Simulation summary

1. gas-phase reaction of AlF3 with CH3CH(CH3)OH to form Al(CH3CH(CH3)O)F2 by proton transfer and HF elimination: r²SCAN-D4//ωB97X-D3(BJ) reaction enthalpy at 298 K 38.9 kJ/mol
2. otherwise H-terminated 4H-SiC(000-1) with bilayer steps, reaction SiH2Cl* + H* → SiH2* + HCl(g) (elimination from an adsorbed fragment; the group's Cl leaves with the other site's H, and its Si atom bonds to that site) at an atom of a step's edge and the lower terrace's nearest (Si-SiH2Cl and C-H), slab model with a 2.62 nm² lateral cell: r²SCAN+rVV10 (remark: not checked against measurements) activation barrier 3.02 eV, reverse barrier (from the adsorbed products) 1.51 eV
3. Cu2 Zn1 Zr3 in Fd-3m, cubic, structure optimized with r2SCAN: r²SCAN + Boltzmann transport with a constant relaxation time (remark: this method missed its lab check on Hall coefficients for a constant mean free path) ordinary weak-field Hall coefficient at 295 K (negative if electron-like) -0.999 ×10⁻¹⁰ m³/C
4. amorphous HfO2 with 6.7 OH groups/nm², surface Hf atom (bonded to 6 O, and to O of the adsorbate; 3.2 Å below the adsorbate-free surface's top heavy atom) beside intact adsorbed acetylacetone (enol), adsorbate coverage of 0.84 per nm²: r²SCAN ΔSCF on r²SCAN+rVV10 geometries (remark: its lab check passed, but had no case like this; one small patch, and a learned potential made the glass; less sure for a transition metal in a compound) core-level Hf 4f7/2 binding-energy shift (relative to the substrate's own line) 0.32 eV, initial-state part of the Hf 4f7/2 shift (relative to the substrate's own line) 0.24 eV, final-state (screening) part of the Hf 4f7/2 shift (relative to the substrate's own line) 0.08 eV
5. bond scission in a free MoF5(OH) molecule to form MoF5 and OH: r²SCAN-D4//ωB97X-D3(BJ) (remark: not checked against measurements) bond dissociation energy at 0 K 3.17 eV
6. Os in P63/mmc, hexagonal, free-standing (0001) slab, 1.73 nm thick,, 8-atomic-layer film with current flowing along [11-20] at 300 K: r²SCAN (remark: not checked against measurements) ballistic conductance per width (Fermi level shifted by -0.2 eV) 27.9 G₀/nm, ballistic conductance per width (Fermi level shifted by -0.1 eV) 28.8 G₀/nm, ballistic conductance per width (Fermi level shifted by +0.1 eV) 30.1 G₀/nm, ballistic conductance per width (Fermi level shifted by +0.2 eV) 30.5 G₀/nm
7. amorphous Al2O3 with 7.2 OH groups/nm², surface O atom (bonded to 2 Al; 2.2 Å below the adsorbate-free surface's top heavy atom) beside reacted CF2 (turned into CH2F2O (with H2O from the slab, with no bond to the surface)), adsorbate coverage of 0.90 per nm²: r²SCAN ΔSCF on r²SCAN+rVV10 geometries (remark: its lab check passed, but had no case like this; one small patch, and a learned potential made the glass; the surface is metastable, as it has a lower form; other products may be lower) core-level O 1s binding energy (from the vacuum level of the adsorbate-free surface, calibrated to one measured line) 535.57 eV, core-level O 1s binding-energy shift (relative to the substrate's own line) -0.46 eV, initial-state part of the O 1s shift (relative to the substrate's own line) -0.48 eV, final-state (screening) part of the O 1s shift (relative to the substrate's own line) 0.02 eV
8. bare Ru(0001) surface, reaction Hf(OtBu)4 → C16H35HfO4* + H* (by C-H scission; Hf(OtBu)4 = tetrakis(tert-butoxo)hafnium) at a full inhibitor layer of butanethiol (bound by BuSH → C4H9S* + ½ H2; 5.7 per nm²), 1.57 nm² of surface per supercell: rev-vdW-DF2//r²SCAN+rVV10 (remark: not checked against measurements; from a constrained structure, not a true saddle; the inhibitors move aside, over an unknown barrier) transition-state energy (relative to the separated reactants) 4.54 eV, activation barrier (from the adsorbed state) 5.19 eV, shift of the transition-state energy by the inhibitor (inhibited less uninhibited surface, each at its best site) 6.08 eV
9. two-atom system of uncharged V and As in free space, energetically most favorable electronic state identified: scalar-relativistic r²SCAN highest occupied orbital energy (1.2 Å apart) -3.60 eV, highest occupied orbital energy (1.3 Å apart) -4.00 eV, highest occupied orbital energy (1.4 Å apart) -3.95 eV, highest occupied orbital energy (1.5 Å apart) -3.74 eV, highest occupied orbital energy (1.6 Å apart) -4.56 eV, highest occupied orbital energy (1.8 Å apart) -4.87 eV
10. the gas-phase reaction AlCl3(AsH3) → AlCl3 + AsH3: ωB97M-V//PBE0-D3(BJ) (remark: this method missed its lab check) bond dissociation enthalpy at 298 K 58.7 kJ/mol, Gibbs energy of reaction at 298 K and 1 bar 18 kJ/mol, Gibbs energy of reaction at 500 K and 1 bar -12 kJ/mol, Gibbs energy of reaction at 700 K and 1 bar -41 kJ/mol
11. gaseous ClF⁺, doublet, cation of: chlorine monofluoride: ωB97X-D3(BJ) Cl-F distance 1.525 Å
12. substitutional C at the Se site in a freestanding 2H-WSe2 monolayer under a tensile biaxial strain of 4%: HSE (remark: a lower bound, as the guest's own compounds aren't counted; not checked against measurements) formation energy when neutral (W-rich, with C from graphite) 2.55 eV, formation energy when neutral (Se-rich, with C from graphite) 3.45 eV
13. Si(100)-(2×1), with one H on each dimer atom, Cl atom (bonded to Ta; Cl-Ta 2.25 Å) of intact adsorbed TaCl5, coverage 0.85 per nm²: r²SCAN on r²SCAN+rVV10 geometries Bader charge of Cl (ground state) -0.47 e, Bader charge of Cl (with the core hole, counting its charge) 0.13 e, adsorbate's gain of Bader electrons with the core hole (which overstates the charge transfer) 0.20
14. amorphous Ta2O5 with 4.7 OH per nm², bis(ethylcyclopentadienyl)ruthenium adsorbed on a full inhibitor layer of bis(dimethylamino)dimethylsilane (bound by SiMe2(NMe2)2 + H* → SiC4H12N* + C2H7N; 3.1 per nm²), less one molecule per cell,, 1.27 nm² cell: r²SCAN+rVV10 (remark: one patch of a glass that a learned potential made; the slab has a lower form) shortest distance from the molecule's H to the surface's O 2.59 Å, height of the precursor's Ru above the undisturbed layer's top heavy atom 0.5 Å, net Bader charge of the adsorbed molecule 0.00 e
15. Mg1 O1 in Fm-3m, cubic, Ga interstitial migration, path: the lowest for long-range travel, charge +3: GGA-PBEsol (remark: a rival form or path lies close; not checked against measurements) migration volume (positive if pressure raises the barrier) 0.7 Å³, slope of the migration barrier with tensile biaxial strain in the (001) plane (minimum over orientations) -304 meV/%, slope of the migration barrier with tensile biaxial strain in the (001) plane (maximum over orientations) 138 meV/%, slope of the migration barrier with tensile strain under uniaxial stress along [110] (minimum over orientations) -152 meV/%, slope of the migration barrier with tensile strain under uniaxial stress along [110] (maximum over orientations) 65 meV/%
16. GaF3(01-12) at its fivefold site, reaction Ga(C2H5)* + 2 F* → Ga vacancy + GaF2(C2H5)(g) at a top Ga atom (originally bonded to 5 F), 2.01 nm² cell: RPBE//r²SCAN+rVV10 (remark: not checked against measurements; a state may be metastable) desorption energy of the etch product 1.05 eV
17. amorphous In-Ga-Zn oxide (In:Ga:Zn = 1:1:2), H atom (of a hydroxyl; nearest O at 0.969 and 2.40 Å; its O has Zn at 2.08 Å (which has 5 O), Zn at 2.10 Å (4 O), In at 2.35 Å (3 O)) at interstitial H (charge -1; as a hydroxyl; nearest metals Zn at 2.3 Å, Zn at 2.5 Å, Zn at 2.6 Å, In at 2.9 Å and Zn at 2.9 Å): LAK on r²SCAN geometries (remark: such values missed their lab check, which had only other elements; a learned potential made the glass; it may ionize in a larger cell; metals trap two of the electrons, and in HSE06 such forms are almost never as stable as charge +1; includes a lasting rearrangement of the glass) quadrupole coupling C_Q of ²H 0.294 MHz, field-gradient asymmetry η 0.03
18. B2 LaTl, structure optimized with r2SCAN: PBEsol + Boltzmann transport with a constant mean free path (remark: the same calculation in r2SCAN missed its lab check; the mean Hall coefficient's sign depends on the scattering that is assumed) apparent carrier density from the size of the mean Hall coefficient at 295 K 29.4 ×10²² cm⁻³, Hall mobility at 295 K per nm of mean free path 0.0956 cm²/(V s)
19. reaction TiCpNCl2* → TiCpNCl* + Cl* on N/Ti-terminated TiN(100): optB88-vdW//rev-vdW-DF2 (remark: this method puts whole depositions too far uphill) reaction energy (each species adsorbed separately) -0.27 eV
20. gaseous NsBu2⁺, rearranged, cation of: di-sec-butylaminyl radical: ωB97M-V//ωB97X-D3(BJ) ground-state spin multiplicity 1
21. the reaction Al(N(CH3)2)(EtCp)* → Al(EtCp)* + N(CH3)2* on Al/Ni-terminated NiAl(110): harmonic transition-state theory on optB88-vdW//rev-vdW-DF2 (remark: the same calculation in rev-vdW-DF2 missed its lab check on barriers) log10 of the forward rate constant in s⁻¹ (200 °C) 5.4, log10 of the forward rate constant in s⁻¹ (300 °C) 6.7, log10 of the forward rate constant in s⁻¹ (400 °C) 7.6, log10 of the backward rate constant in s⁻¹ (300 °C, per site at unit coverages) 10.2
22. one Nb-for-Al substitution 5.8 Å deep in RuAl(100) with Al termination: rev-vdW-DF2 height of Nb above the clean surface's top atoms -5.77 Å, displacement of Nb from the lattice site 0.03 Å, distance from Nb to the nearest Ru 2.62 Å, distance from Nb to the nearest Al 3.00 Å, Bader charge of Nb 1.24 e, largest displacement of a host atom 0.07 Å
23. reaction Al(C2H5)Br2* → AlBr2* + C2H5* on Al-terminated γ-TiAl(110): optB88-vdW//rev-vdW-DF2 (remark: this method puts whole depositions too far uphill) reaction energy (each species adsorbed separately) 0.23 eV
24. the reaction Al(N(CH3)2)* → Al* + N(CH3)2* on Al-terminated Al3Ti(110): rev-vdW-DF2 (remark: this method puts whole depositions too far uphill) reaction energy (each species adsorbed separately) -0.17 eV
25. gas-phase reaction SnMe(NMe2)3 + H2O → Sn(NMe2)3(OH) + CH4: transition-state theory on r²SCAN-D4//PBE0-D3(BJ) (remark: not checked against measurements; the barrier from the reactants' complex may be much higher) log10 of the rate per molecule in s⁻¹ under 100 Pa of the co-reactant (200 °C) -10.1, log10 of the rate per molecule in s⁻¹ under 100 Pa of the co-reactant (300 °C) -7.9, log10 of the rate per molecule in s⁻¹ under 100 Pa of the co-reactant (400 °C) -6.4
26. amorphous indium zinc oxide with In:Zn = 1:2: r²SCAN (remark: a learned potential made the glass; this method's gaps are too narrow, to judge by measurements; larger cells give narrower gaps) theoretical gap with tail states 0.94 eV
27. khatyrkite (CuAl2): r²SCAN (remark: not checked against measurements) electron-phonon coupling constant λ 0.405, transport electron-phonon coupling constant λ_tr (along a) 0.371, transport electron-phonon coupling constant λ_tr (along c) 0.404, logarithmic average phonon energy ω_log 21.2 meV
28. thermal ALD of Al3Ta on Al-terminated Al3Ta(110) using Ta((CH3)3CN)(N(CH3)2)3 followed by AlH(CH3)2, doses: 10 Pa for 2 s then 100 Pa for 10 s, with 5 s purges: a mean-field microkinetic model on r²SCAN+rVV10//rev-vdW-DF2 (worse than guessing on published processes) (remark: this model missed its lab check; growth from the precursor alone may be false; the model has no sink for the precursor's carbon, so any that stays limits growth; some by-products' volatility is assumed; no growth of Al3Ta, with solid AlN favoured; that may be false, as this functional puts deposition too far uphill; the co-reactant alone keeps depositing its own metal; not yet steady) net Al growth per cycle (200 °C) 0.17 atoms/nm², net Ta growth per cycle (200 °C) 0.00 atoms/nm²
29. isolated Rh adatom at an Cu-alloyed A-type step edge on Rh(111) (Cu in alternate edge sites): transition-state theory on PBEsol (remark: the same calculation in r2SCAN+rVV10 missed its lab check on barriers; the added element's arrangement is assumed) rate per path of descending the step by a hop (25 °C) 9.9e-06 s⁻¹, rate per path of descending the step by a hop (100 °C) 0.029 s⁻¹, rate per path of descending the step by a hop (250 °C) 260 s⁻¹, rate per path of descending the step by a hop (400 °C) 41000 s⁻¹
30. low-density a-InGaZnO4 (ρ = 5.24 g/cm³), O atom (bonded to 1 Ga and 2 Zn; to 1 In, 1 Ga and 2 Zn without the defect; 3.16 Å from the defect) at an O vacancy (charge 0; the missing O was bonded to 1 In and 3 Zn; nearest metals Zn at 1.8 Å, In at 1.9 Å, Zn at 2.3 Å and Zn at 2.7 Å): r²SCAN (remark: such values missed their lab check; a learned potential made the glass) quadrupole coupling C_Q of ¹⁷O 3.89 MHz, field-gradient asymmetry η 0.24
31. MoO2Br2 adsorbed on Si-terminated hexagonal MoSi2(10-11): optB88-vdW//rev-vdW-DF2 (remark: the same calculation in rev-vdW-DF2 missed its lab check) adsorption energy (negative if bound) -3.41 eV, formation energy (against Mo(s), HBr(g), H2O(g) and H2(g)) -4.38 eV
32. Ni substituting for Si at the (011) twin boundary in C54 TiSi2, 3.53 solute atoms per nm², with a the shortest axis and c the longest: PBEsol + Landauer transport (remark: the same calculation in r2SCAN missed its lab check on pure metals' clean boundaries; may not be converged) specific resistance added to the clean boundary's 1.13 fΩ m², specific resistance 1.91 fΩ m², mean electron reflection probability 53.9 %, Landauer conductance per area 0.2815 ×10¹⁵ S/m²